{"formula": "GaInS3", "sg": "#36", "xc": "rVV10", "remark": "without LO-TO splitting", "top zone-centre optical mode [1/cm]": 360}